When one impact of a neutral 25 eV Ar atom on monoclinic-phase HfO₂(-111) without adsorbates (incident at 75° from the normal, on a line that passes 1.67 Å from Hf 0.9 Å below the top and 1.94 Å from O 0.4 Å below the top, slab at 0 K, depths below the host's highest atom, negative above it) is calculated with r²SCAN molecular dynamics (remark: the total energy wasn't well conserved; one trajectory, not a mean), the ΔPE at 36.6 fs is 0.06 eV, the ΔPE at 42.6 fs is 0.02 eV, the ΔPE at 78.1 fs is 1.46 eV, the ΔPE at 85.5 fs is 3.52 eV, the ΔPE at 103.1 fs is 1.69 eV and the ΔPE at 133.8 fs is 1.04 eV. When the recoil ejection of Si from the surface of hydrogen-terminated silicon (111) surface (one H per topmost atom) after uptake of 2.6 HCl per square nanometer (kick along the outward normal to the Si atom and not to its ligands, which has 1 Si-Si and 3 Si-Cl bonds to the surface or its ligands and lies 0.82 Å below the highest atom, 1.15 nm² cell at 0 K, one trajectory after a recoil of 4.707 eV) is calculated with r²SCAN molecular dynamics, the ΔPE at 49.21 fs is 3.75 eV.